Calculated properties

3-atom copper cluster adsorbed on the α-cristobalite SiO₂(101) surface bearing 2.4 trimethylsiloxy and 2.4 OH groups per nm², best structure from the search, no reaction with the substrate | rev-vdW-DF2 (remark: the same calculation in r2SCAN+rVV10 missed its lab check; may include a change of the surface itself; an atom lies within the surface) | formation energy per metal atom (reference: bulk metal): 1.97 eV | E_bind per atom, free-atom reference (positive = stable): 1.63 eV
clean cubic TaN(100) in a distorted geometry, surface Ta atom (bonded to 5 N, and to S of the adsorbate; 0.6 Å below the adsorbate-free surface's top heavy atom) beside reacted SF6 (split into F2S (on Ta) and 4 × F (on Ta)), θ = 0.65 nm⁻² | r2SCAN on r2SCAN+rVV10 geometries (remark: the thin slab distorts; the surface is metastable, as it has a lower form; other products may be lower) | ground-state Bader charge of Ta: 1.77 e | Bader charge on Ta in the core-hole state, including the charge of the hole: 1.28 e
Si₄O₅N₂ in non-crystalline form, one Xe atom, guest in the most stable position of one cell, its centre 2.58 Å from the nearest atom of the empty glass, nearest guest–host pair Xe–O at 2.91 Å | PBE0-D3(BJ) on r2SCAN+rVV10 geometries (remark: not checked against measurements; a learned potential made the glass) | binding energy of the dissolved species in the host (free gas as zero, negative if bound): 0.48 eV
cubic Ag [Fm3̄m], Si replacing Ag at the peak of the γ-surface path for a 1/6[112̄] displacement on (111) | PBEsol on r2SCAN geometries (remark: not checked against measurements) | ΔE_seg (site adjacent to the fault plane, nearest position, negative = segregation favored): -0.058 eV